Computed values

At the LDA against the same structure relaxed again level, TlDy [#221] (compare: structure) shows a total energy in the local density approximation minus that of the lower structure in the attempt's report of -32 meV per atom. At the LDA against the same structure relaxed again level, AlTi₃N [#221] (compare: structure) shows a total energy in the local density approximation minus that of the lower structure in the attempt's report of 28 meV per atom.